DFT results

crystal  case  functional  remark  reaction entropy change ΔS at 298 K and a pressure of 1 bar [J/(mol K)]  ZPE contribution to the enthalpy of reaction [kJ/mol]
gas-phase protolysis Ru(EtCp)(dmpd) + HCl → Ru(dmpd)Cl + EtCpH  EtCpH: 1-ethylcyclopentadiene, dmpd: 2,4-dimethylpentadienyl  ωB97X-D3(BJ)  -  63.0  6.5
exchange reaction SnCl2(g) + AlH3(g) → SnHCl(g) + AlH2Cl(g)  -  ωB97X-D3(BJ)  -  14.6  0.9
the gas-phase reaction CoCp(CO)2 + SiH(NH2)3 → CoH(CO)2 + Si(NH2)3(cyclo[CHCHCHCHCH])  second reactant: a molecular model of a hydride on nitride; surface modeled: silicon nitride  ωB97X-D3(BJ)  -  46.8  -16.3
gas-phase protolysis Si(CH3)3(N(CH3)2) + CH3OH → Si(CH3)2(N(CH3)2)(OCH3) + CH4  -  ωB97X-D3(BJ)  -  -19.2  -1.5
the gas-phase ligand exchange NbH3Cp2 + SiH3N(CH3)2 → NbH2(N(CH3)2)Cp2 + SiH4  -  ωB97X-D3(BJ)  -  -30.7  -4.5
the gas-phase oxidative addition Rh(acac) + H2 → RhH2(acac)  acac: acetylacetonate  ωB97X-D3(BJ)  a ground state's spin is unsure; a species has a lower, rearranged form  -123.1  15.7
gas-phase reaction MoOCl4 + Si(NH2)(OSiH3)3 → Mo(OSi(OSiH3)3)(NH2)Cl4  second reactant: a molecular model of an amino group on oxide; surface modeled: silicon oxynitride  ωB97X-D3(BJ)  -  -209.8  9.3
gas-phase oxidative addition RhCp(CO) + H2O → RhHCp(OH)(CO)  -  ωB97X-D3(BJ)  -  -151.6  6.5
the gas-phase reaction Si(CH3)3(N(CH3)2) + cyclo[CH2SiH2CH2SiH2] → Si(CH3)3(CH2SiH2CH2SiH2N(CH3)2)  second reactant: a molecular model of a carbosilane ring of two Si; surface modeled: a low-k organosilicate  ωB97X-D3(BJ)  -  -166.9  8.1
formation of CoHCl(CO)3 from Co(CO)3 and HCl by gas-phase oxidative addition  -  ωB97X-D3(BJ)  the path may end in a higher isomer of the product  -128.8  6.1
formation of Ru(SiH2Cl)Cl(CO)3 from Ru(CO)3 and SiH2Cl2 by gas-phase oxidative addition  -  ωB97X-D3(BJ)  -  -170.6  4.8
gas-phase reaction Hf(CH3O)3Cp + SiH(OSiH3)3 → Hf(Si(OSiH3)3)(CH3O)2Cp + CH3OH  second reactant: a molecular model of a hydride; surface modeled: silica  ωB97X-D3(BJ)  -  -32.8  5.6
the gas-phase protolysis RuOF4 + N2H4 → RuO(NH2NH)F3 + HF  -  ωB97X-D3(BJ)  -  -12.3  -6.7
gas-phase reaction MoCl5 + cyclo[NHSiH2NHSiH2] → Mo(NHSiH2NHSiH2Cl)Cl4  second reactant: a molecular model of a silazane ring of two Si; surface modeled: silicon nitride  ωB97X-D3(BJ)  a structure keeps a stray imaginary mode  -161.5  7.0
gas-phase addition pathway from RuOF4 + HCl to Ru(OH)ClF4  -  ωB97X-D3(BJ)  spin-contaminated  -115.0  11.0
the gas-phase abstraction VOCl3 + H → VOCl2 + HCl  -  ωB97X-D3(BJ)  -  57.3  11.1